DFT results

Formula & Symmetry & System & Theory & Remark & Result \\
\hline
Mo2GaC MAX phase & P63/mmc & - & rVV10 & - & volume per atom 13.7 Å³ per atom \\
ordered GeS$_{0.5}$Se$_{0.5}$ & - & two-dimensional (2D) nanosheet & DFT-HSE06 & - & calculated band gap 1.41 eV \\
Mn$_2$Ni$_5$Pt & No. 47 & - & WC & - & magnetic moment per atom 1.10 μ_B/atom \\
IO$_4$PY$_4$ & No. 12 & - & r2SCAN+rVV10 & doubtful & directionally averaged hole effective mass (harmonic mean) 0.431 m_e \\